Calculations on Ti on Hf's site next to Zr on Hf's site in HfO2 (Pca21) (charge -1, spin 1/2, about C1 symmetry, nucleus: Hf with 7 O at 2.05 to 2.29 Å, 3.37 Å from the atom with the most spin) with DD-PBE0 on HSE06 geometries (remark: the electron may be partly the host's own) yield a net spin on the atom (in its Voronoi cell) of 0.002 electrons.

Calculations on the reaction CH3CH(CH3)OH* → CH3CH(CH2)OH* + H* on Ru(0001) precovered with 1.3 hfac per nm² (1.59 nm² cell, hfac: hexafluoroacetylacetonate) with rev-vdW-DF2 (remark: this method missed its lab check on clean surfaces' barriers) yield an activation barrier from the adsorbed reactant of 0.58 eV.

Calculations on C on Si's site next to Zr on Si's site in alpha-quartz SiO2 (P3221) (charge -1, spin 1/2, about C1 symmetry, nucleus: Zr with 5 O at 1.94 to 2.13 Å, part of the defect, 3.04 Å from the atom with the most spin) with HSE06 (remark: a lower, rearranged state exists; the isotropic part lacks core polarization) yield an axial ⁹¹Zr hyperfine coupling b (A∥ = a + 2b) of -3.09 MHz.

Calculations on the gas-phase ligand exchange ZrCl4 + GeH4 → ZrHCl3 + GeH3Cl with transition-state theory with Eckart tunneling on ωB97M-V//ωB97X-D3(BJ) (remark: not checked against measurements) yield a log10 of the reaction probability per collision (100 °C, high-pressure limit) of -23.6, a log10 of the reaction probability per collision (200 °C, high-pressure limit) of -19.4, a log10 of the reaction probability per collision (300 °C, high-pressure limit) of -16.6 and a log10 of the reaction probability per collision (400 °C, high-pressure limit) of -14.6.

With PBEsol on r2SCAN geometries, we obtain for a magnesium-for-silicon substitution in rhodium monosilicide (Pnma) (rich limits from the elemental reference phases or the onset of spontaneous vacancy formation, neglecting secondary compound phases) (remark: not checked against measurements) a solution energy (Rh-rich, Mg from bulk Mg) of -0.16 eV and a solution energy (Si-rich, Mg from bulk Mg) of 1.61 eV.

With DD-PBE0 on HSE06 geometries, we obtain for C on O's site next to La on Al's site in alpha-Al2O3 (R-3c) (charge +1, spin 1/2, about C1 symmetry, nucleus: O with 3 Al at 1.82 to 2.14 Å, 2.35 Å from the atom with the most spin) (remark: this charge is never the stable one) an isotropic ¹⁷O hyperfine coupling a of -91.1 MHz, an axial ¹⁷O hyperfine coupling b (A∥ = a + 2b) of -20.4 MHz, a quadrupole coupling eQVzz/h of ¹⁷O of 2.49 MHz and a net spin on the atom (in its Voronoi cell) of 0.122 electrons.

Calculations on CH3CH2I* dissociation to CH2CH2I* + H* on PF3/Rh(111) with 3.0 PF3 species/nm² (periodic surface cell of 1.01 square nanometres) with harmonic transition-state theory on r2SCAN+rVV10//rev-vdW-DF2 (remark: the same calculation in rev-vdW-DF2 missed its lab check on clean surfaces' barriers; any barrier to entering the layer is left out; the slab's lower magnetic state isn't used; further bonds break past the saddle) yield a log10 of the reaction probability per collision from the gas (300 °C, if the layer doesn't block it) of 0.0.